DFT (PBEsol) predicts that Cu4NCl [P-43m] has an electron band mass of 0.15 m0. BLYP predicts that SnTi3O8 [P-4] (remark: doubtful) has an electron band mass of 2.46 m0. revPBE gives In2Ga3P4As [Imm2] (ε_biax = +1.6% in the (010) plane) an electron band mass of 0.06 m0. DFT (PBE) predicts that Ga6AlP7 [R3m] (under uniaxial strain of +3% in the [11-20] direction, other dimensions fixed) has an electron band mass of 0.11 m0. revPBE gives TlI [F-43m] an electron band mass of 0.72 m0. DFT (PBE) gives Y3Sc2In3N8 [Pm] (under uniaxial strain of +3% in the [010] direction, other dimensions fixed) an electron band mass of 0.24 m0. DFT (PBEsol) gives a 2D slab of Bi5SbTe9 (in-plane strain: -1%, biaxial) an electron band mass of 0.09 m0. DFT (PBE) predicts that Hf2ZrSnS8 [I-42m] has an electron band mass of 0.63 m0. rSCAN gives orthorhombic GeS [Pnma] an electron band mass of 0.26 m0. DFT (PBEsol) gives ordered Ge1.5Si1.5N4 [C2] (ε_biax = +3% in the (001) plane) an electron band mass of 0.32 m0. DFT (PBE) predicts that alpha-CdSO4 (ε_biax = +2% in the (100) plane) has an electron band mass of 0.44 m0. DFT (PBE) gives InAlO3 [Cm] an electron band mass of 0.26 m0.